Calculated properties

Calculations on a Zn atom (bonded to 4 O; 3.97 Å from the defect) at an O vacancy (charge 0; the missing O was bonded to 1 Ga and 2 Zn; nearest metals Zn at 1.7 Å, Ga at 1.9 Å, Zn at 2.5 Å, Zn at 3.3 Å and Ga at 3.8 Å) in low-density amorphous InGaZnO4 (5.53 g/cm³) with r2SCAN (remark: such values missed their lab check; a learned potential made the glass; it may ionize in a larger cell) yield a quadrupole coupling C_Q of ⁶⁷Zn of -20.8 MHz and a field-gradient asymmetry η of 0.16.